Computed values

HSE predicts that model 2 of the a-SiO2/a-InGaZnO4 interface with a nearby O vacancy and added N (within non-crystalline InGaZnO4, 0.5 Å from interface no. 2) (remark: one site in one model) has a total spin moment in charge state +5 of 0.00 μB, a N–O bond length, the shortest bond of the N atom, in charge state +5 of 1.187 Å and an IAO partial charge on N (charge state +5) of 0.29 e. LAK on r2SCAN geometries predicts that an In atom (bonded to 5 O; 3.08 Å from the defect) at an O vacancy holding two H (charge 0; as two H on metals; the missing O was bonded to 4 Zn; nearest metals Zn at 1.7 Å, Zn at 2.0 Å, Zn at 2.1 Å, Zn at 2.6 Å and In at 3.1 Å) in amorphous InZnO_x (In/Zn = 1/5) (remark: such values missed their lab check, which had only other elements; a learned potential made the glass) has an indium-115 quadrupolar coupling C_Q of -187 MHz.